DFT results

Ni2PtCu3 in P3m1, No. 156
functional: LDA
density of states within about 0.2 eV of the Fermi energy: 0.958 states/eV per atom
spin polarisation near the Fermi level: -52.65 %
largest atomic spin magnetic moment: 0.430 μB

Pd2TaP2 in P-3m1, No. 164, lattice parameters set to ZrPd2P2 values
functional: r²SCAN
density of states within about 0.2 eV of the Fermi energy: 0.495 states/eV per atom
directionally averaged bare plasma frequency: 4.779 eV
in-plane Drude plasma frequency: 4.629 eV
ω_p ∥ c: 5.064 eV
bulk resistivity × MFP, directional mean: 12.36 10⁻¹⁶ Ω m²
ρλ figure of merit for basal-plane transport: 12.90 10⁻¹⁶ Ω m²

TiTaN in P4/nmm, No. 129
functional: HISS+SOC
density of states within about 0.2 eV of the Fermi energy: 0.379 states/eV per atom

B2 AgLa
functional: SCAN
density of states within about 0.2 eV of the Fermi energy: 0.721 states/eV per atom
⟨v_F⟩: 5.997 10⁵ m/s

Cd2AgSc in Fm-3m, No. 225, +1.6% (111) biaxial strain
functional: HSE
density of states within about 0.2 eV of the Fermi energy: 0.416 states/eV per atom
⟨v_F⟩: 6.502 10⁵ m/s
strain energy per atom: 5.137 meV atom⁻¹
average in-plane normal stress (+ tensile, − compressive): 2.525 GPa

HfZr2Al in I4/mmm
functional: rev-vdW-DF2
density of states within about 0.2 eV of the Fermi energy: 0.834 states/eV per atom
⟨v_F⟩: 3.336 10⁵ m/s

Co4GaAlSn2 in Pmmm
functional: GGA-PBEsol
density of states within about 0.2 eV of the Fermi energy: 0.409 states/eV per atom
spin polarisation near the Fermi level: 11.60 %
largest atomic spin magnetic moment: 0.669 μB

Sn3Se2Te4 in P-3m1, on the lattice of Zr3Se2Te4
functional: HSE06+D3(BJ)
density of states within about 0.2 eV of the Fermi energy: 0.255 states/eV per atom

AgPdTi2 in Fm-3m, No. 225
functional: vdW-DF2
density of states within about 0.2 eV of the Fermi energy: 1.455 states/eV per atom
⟨v_F⟩: 2.156 10⁵ m/s
spin polarisation near the Fermi level: 27.98 %
largest atomic spin magnetic moment: 0.679 μB

VTiHfN3 in Imm2, No. 44
functional: TM
density of states within about 0.2 eV of the Fermi energy: 0.522 states/eV per atom

InRu2Y3 in P4/mmm, No. 123, -2% (110) biaxial strain
functional: BEEF-vdW
density of states within about 0.2 eV of the Fermi energy: 0.550 states/eV per atom
strain energy per atom: 7.828 meV atom⁻¹
average in-plane normal stress (+ tensile, − compressive): -2.866 GPa

Al3In2P5 in R-3m, No. 166
functional: MGGAC
density of states within about 0.2 eV of the Fermi energy: 0.323 states/eV per atom